First-principles data

At the HISS level, sulfur replacing oxygen next to an oxygen vacancy in monoclinic HfO$_2$ [P2$_1$/c, No. 14] (O sites with 3 Hf ligands, mean bond length 2.08 Å, and 3 Hf ligands, mean bond length 2.08 Å, net spin moment 1 μB when the charge is +3 and 0 μB when it is +2, metastable geometry at charge +2) (remark: it has rearranged away from the named sites; one charge is never the lowest (negative U); such values missed their lab check) shows a structural relaxation energy of the q = +3 state from the atomic positions of the q = +2 state of 1.13 eV, a Huang–Rhys S of the final charge state +3 after a vertical transition at the geometry of charge state +2 of 32, an effective phonon energy ħΩ in charge state +3, along the +3/+2 configuration coordinate of 30 meV, a structural relaxation energy of the q = +2 state from the atomic positions of the q = +3 state of 1.38 eV, a Huang–Rhys S of the final charge state +2 after a vertical transition at the geometry of charge state +3 of 38 and an effective phonon energy ħΩ in charge state +2, along the +3/+2 configuration coordinate of 32 meV.